An ordered monolayer of the phosphonic acid C8H19O3P (R-PO(OH)2 → RPO3* + H2, R = octyl) on clean Ta(110) (packing density 5.21 molecules/nm², 2 per supercell) was studied in rev-vdW-DF2, where its number of gauche bonds in the tails equals 0 per cell, its mean number of bonds to the surface equals 5 per molecule and its mean bond length from the molecule's O to the surface's Ta equals 2.26 Å.

Within rev-vdW-DF2, an ordered monolayer of the thiol C6H5F9S (R-SH → RS* + H*, R = 1H,1H,2H,2H-perfluorohexyl, H* on a surface anion) on clean (10-10) facet of GaN (packing density 2.03 molecules/nm², 1 per supercell) is found to have a number of gauche bonds in the tails of 0 per cell, a mean number of bonds to the surface of 1 per molecule and a bond length from the molecule's S to the surface's Ga of 2.26 Å.

Within rev-vdW-DF2, an ordered monolayer of the phosphonic acid C18H39O3P (R-PO(OH)2 → RPO3H* + ½ H2, R = octadecyl) on clean Ti(0001) (packing density 4.49 molecules/nm², 1 per supercell) (remark: r2SCAN+rVV10's magnetism here may be an artefact; without spin, though the layer may be magnetic) is found to have a number of gauche bonds in the tails of 0 per cell, a mean number of bonds to the surface of 4 per molecule and a mean bond length from the molecule's O to the surface's Ti of 2.18 Å.

Within rev-vdW-DF2, an ordered monolayer of the sulfonic acid C8H18O3S (R-SO3H → RSO3* + ½ H2, R = octyl) on clean Ir(111) (packing density 5.24 molecules/nm², 1 per supercell) is found to have a number of gauche bonds in the tails of 0 per cell, a mean number of bonds to the surface of 3 per molecule and a mean bond length from the molecule's O to the surface's Ir of 2.27 Å.

Within rev-vdW-DF2, an ordered monolayer of the phosphonic acid C12H27O3P (R-PO(OH)2 → RPO3H* + ½ H2, R = dodecyl) on bare Ru(0001) (3.17 molecules per nm², 1 per cell) is found to have a number of gauche bonds in the tails of 0 per cell, a mean number of bonds to the surface of 3 per molecule and a mean bond length from the molecule's O to the surface's Ru of 2.29 Å.